First-principles data

We ran PBE0@PBE on a sheet of AgP2BiSe6 [R-3] (1 layer) (remark: doubtful) and found that its CBM depth below vacuum is 3.54 eV.
When CoPtGeSi [P4mm] is calculated with GGA-PBEsol (remark: doubtful), the electronic density of states near the Fermi level (within about 0.4 eV) is 0.526 states/eV per atom.
When CsNiCl3 [P6_3/mmc] is calculated with rVV10+U, the maximum spin magnetic moment on a single atom is 1.650 Bohr magnetons. When CsNiCl3 (P63/mmc) is measured, the ordered moment is 1 μB (hexagonal, for Ni, 1.6 K).
When Au3In2Ga4 [P-3m1] is calculated with GGA-PBEsol, the average volume per atom is 20.4 Å³/atom.